First-principles data

| formula | space group | method | result |
|---|---|---|---|
| NaPb2MnCl8 | P2/m | r²SCAN+U+rVV10 | Mn–Cl nearest-neighbor distance 2.45 Å; Na–Cl nearest-neighbor distance 2.73 Å; Pb–Cl nearest-neighbor distance 2.78 Å |
| La5Sc4Au4 | I4/m | r2SCAN meta-GGA | Sc–Au nearest-neighbor distance 2.76 Å; La–Au nearest-neighbor distance 3.20 Å |